Calculated properties

r2SCAN with HSE06 band edges run on MgSeO4 (space group Cmcm), Li at an interstitial site, at the chemical potentials of the host's decomposition phases (remark: further charges may be stable) finished: formation energy with Fermi level at valence band top (charge +1) = -2.16 eV